First-principles data

Q: What does MS1 give for a neutral In monovacancy (site 5 of 7) in ordered In0.875Al0.125P0.125As0.875 (No. 25) (32-atom host supercell, chemical potentials taken from the elemental phases) (remark: doubtful: it includes the strain energy of another functional's geometry)?
A: The formation energy is 4.1 eV.